DFT results

| compound | symmetry | case | theory | remark | work function [eV] |
|---|---|---|---|---|---|
| Y3C | - | (11-20) film, about 7 Å thick | GGA-PBEsol | - | 2.9 |
| Ge₂ScY₂ | P4/mbm, tetragonal | (100) facet, 3.6 Å thick film | HISS | - | 3.1 |
| HfSbTe | Immm, orthorhombic | (100) facet, 7.7 Å thick film | GGA-PBEsol | - | 4.2 |
| Au₂NiSn₄ | C2/m, monoclinic | (110) facet, 7.7 Å thick film | GAM | - | 4.0 |
| AgCu₈Pt₃ | - | (001) film, approximately 13 Å thick, {111} in cubic notation, with nickel replacing the outermost copper | HSE | doubtful: the cells may differ in a second way, such as a distortion that only some of them made, so their differences needn't come from the stated change | 4.6 |
| Mo₃N₂ | R3̄c, rhombohedral | (101̄1) facet, 8.3 Å thick film | BEEF-vdW | - | 4.3 |
| ZnInGa | C2/m | (001) surface, 11.9 Å film | MVS | doubtful: the run may have ended in a false, metastable or unconverged electronic or spin state | 4.2 |
| Zr3RhN | - | (110) film, about 9 Å thick (on the ordered crystal's own axes), with Ti for the outermost Zr | GGA-PBEsol | - | 3.5 |
| Al₄Ni₃Ru | P4/mmm, tetragonal | (110) facet, 4.2 Å thick film | GGA-PBEsol | - | 4.8 |
| AgAuSn₂ | P2₁/m, monoclinic | (001) facet, 21.1 Å thick film | GGA-PBEsol | - | 4.2 |
| In₂MgSc₃ | P3̄m1, trigonal | (101̄0) facet, 12.9 Å thick film | r2SCAN+D3(BJ) | - | 3.6 |
| RuTa₄W | - | (110) film, film thickness ~9 Å | HSE12s | - | 4.7 |